Computed values

amorphous Ga-Zn oxide (Ga:Zn = 2:1), Ga atom (with a share of the trapped electrons; neighbours O at 1.85, 1.85 and 1.89 Å; nearest metal Ga at 2.38 Å; 4.75 Å from the defect) at interstitial H (charge -1; as a hydroxyl; nearest metals Ga at 2.4 Å, Zn at 2.5 Å, Ga at 2.7 Å, Zn at 2.8 Å and Ga at 2.9 Å) by LAK on r²SCAN geometries (remark: such values missed their lab check; a learned potential made the glass; metals trap two of the electrons; includes a lasting rearrangement of the glass) → ⁷¹Ga C_Q 16.8 MHz, quadrupolar asymmetry parameter ηQ 0.62
amorphous In-Ga oxide (In:Ga = 1:5), O atom (neighbours Ga at 1.82 Å (which has 4 O), Ga at 1.89 Å (5 O), Ga at 2.04 Å (5 O)), defect-free, quenched sample 3, rearranged to a lower form, 1 eV broadening, energy scale calibrated to ZnO's measured peak by LAK with a full core hole on r²SCAN geometries (remark: such values missed their lab check; a learned potential made the glass) → onset energy of the oxygen K-edge NEXAFS spectrum at the 0.25 Mb level 532.74 eV, centroid energy of the O K-edge absorption spectrum between 528 and 548 eV 538.78 eV, O K-edge XANES peak energy (peak 1 of 3) 534.8 eV, O K-edge XAS peak position (peak 2 of 3) 538.5 eV, O K-edge XAS peak energy E_peak (3rd of 3) 541.5 eV
reactant complex (RC) of the protolysis Nb(CH3)3Cl2(g) + HCOOH(g) → Nb(HCOO)(CH3)3Cl(g) + HCl(g), singlet by ωB97X-D3(BJ) → r_H–Cl (bond formed during the reaction) 2.14 angstrom, Mayer bond order (MBO) of the H–Cl bond created during the reaction 0.13
chlorinated (0001) surface of α-Al2O3 carrying 5.1 terminal (singly bonded) Cl and 5.1 bridging OH per nm², surface Al atom (bonded to 3 O and Cl, and to O of the adsorbate; 1.9 Å below the adsorbate-free surface's top heavy atom; one of 2 alike) beside the adsorbed product of the step O-H* + Ti(OiPr)4 → O-Ti(OiPr)3* + iPrOH, coverage 0.73 per nm² by r²SCAN ΔSCF on r²SCAN+rVV10 geometries (remark: its lab check passed, but had no case like this; the product may have lower forms) → Al 2p3/2 relative binding energy (substrate line set to zero) 0.26 eV, Al 2p3/2 core-level shift excluding final-state screening, relative to the same line of the substrate 0.27 eV, final-state term of ΔEB(Al 2p3/2) relative to the substrate peak -0.01 eV
gas-phase dissociative electron attachment e⁻ + La(NHMe)3 → La(NHMe)2 + NHMe⁻ by B2GP-PLYP-D3(BJ)//ωB97X-D3(BJ) (remark: not checked against measurements) → thermodynamic threshold energy at 0 K 3.31 eV
rutile GeO2 [P4_2/mnm], vacancy on the Ge sublattice adjacent to H at an interstitial site, charge -3, Cs symmetry, atom: the defect's H, with 1 O as neighbours by DFT (r2SCAN) → highest single-atom vibrational wavenumber with all other atoms frozen 3272 1/cm, single-atom vibrational frequency along the axis of intermediate stiffness with all other atoms frozen 1162 1/cm, Einstein wavenumber along the softest principal axis (all other atoms fixed) 412 1/cm
wz-GaN:Be,Hf with 8.33% Be and 8.33% Hf as percentages of all cation sites, stress-free, one quasi-random Ga40Be4Hf4N48 cell by hybrid DFT (HSE06) (remark: this method missed its lab check) → theoretical electronic band gap (counting any defect levels) 3.21 eV
abstraction WO2Cl2(g) + GeH3(g) → WO2Cl(g) + GeH3Cl(g) by transition-state theory with Eckart tunneling on CCSD(T)//ωB97X-D3(BJ) (remark: not checked against measurements; strong spin-orbit coupling is left out; its basis overbinds saddles with such heavy atoms, so the barrier is probably too low) → log10 k_HPL at 100 °C (k in cm³/molecule/s) -16.6, log10 k_HPL at 200 °C (k in cm³/molecule/s) -16.0, log10 k_HPL at 300 °C (k in cm³/molecule/s) -15.5, log10 k_HPL at 400 °C (k in cm³/molecule/s) -15.2
wurtzite CdS [P63mc], Ca on Cd's site by DD-RSH-CAM (remark: a charge may not be stable; a further charge may be stable) → q_max (stable charge states) 2 e, lowest stable charge state 0.00 e
Si on Ga's site near the interface of amorphous SiO2 on amorphous InGaZnO4, 6.2 Å into the amorphous InGaZnO4 from interface 2, at a site bonded to 5 O by hybrid DFT (HSE06) (remark: one site in one model; shallow levels aren't counted) → most stable charge state over the full EF range of the a-InGaZnO4 bandgap 1 e
bare GaAs(110), reaction As(CH3)3(g) → As(CH3)2* + CH3* (dissociative adsorption; As(CH3)2 goes to the As atom and CH3 to the Ga atom) at two bonded surface atoms (bare Ga and bare As), 1.35 nm² cell by r²SCAN+rVV10 → As–As distance for the bond formed in the reaction, in the product 2.45 angstrom, new C-Ga bond length in the product 1.98 angstrom
bare Cu2O(111), etch step CF4(g) → CF3 (near the surface, with no covalent bond to it) + F (on 1 Cu), with the surface's Cu-Cu and Cu-Cu formed (CF4 breaking its C-F bond), 1.24 nm² cell by transition-state theory on r²SCAN+rVV10 (remark: not checked against measurements; the surface is metastable, as it has a lower form) → log₁₀[r(1 Torr, 25 °C)/s⁻¹] for reaction from the gas phase (r per free site) -18.0, log₁₀[r(1 Torr, 250 °C)/s⁻¹] for reaction from the gas phase (r per free site) -8.3, log₁₀[r(1 Torr, 600 °C)/s⁻¹] for reaction from the gas phase (r per free site) -2.9, log10 of the rate constant in s⁻¹ for reaction from the adsorbed state at 25 °C -12.3, log10 of the rate constant in s⁻¹ for reaction from the adsorbed state at 250 °C -1.0, log10 of the rate constant in s⁻¹ for reaction from the adsorbed state at 600 °C 5.0
w-AlN, Ca incorporated on the Al sublattice adjacent to O incorporated on the N sublattice, charge +1, spin 1/2, about C1 symmetry by DD-PBE0 on HSE06 geometries → total spin-up minus spin-down population of the Al atoms 0.00 electrons, total spin-up minus spin-down population of the Ca atoms 0.05 electrons, total spin-up minus spin-down population of the N atoms 0.95 electrons, total spin-up minus spin-down population of the O atoms 0.00 electrons
α-GaN, B incorporated on the Ga sublattice adjacent to Mn incorporated on the Ga sublattice, charge +1, C1 symmetry, local vibrational mode: the 3rd highest of 10 by HSE06 at r²SCAN's lattice (remark: may lie within the host's longitudinal optical band) → wave number within the harmonic approximation 771 1/cm
C2H4 adsorbed on hydroxylated monoclinic HfO2(-111), with 2.3 terminal OH, 2.3 bridging OH and 2.3 H2O per nm², coverage 0.76 per nm², intact by RPBE-D3//r²SCAN+rVV10 (remark: not checked against measurements) → E_ads (negative for stable adsorption) -0.40 eV
orthorhombic NiSi [Pnma], Al–Al solute pair (both atoms on Si lattice sites), MnP type structure, 96-site supercell, 2.72 Å apart, on lattice sites 2.65 Å apart, sharing 2 host neighbours by RPBE on rescaled r²SCAN geometries (remark: not checked against measurements) → binding energy Eb (positive values indicate an attractive interaction) -0.050 eV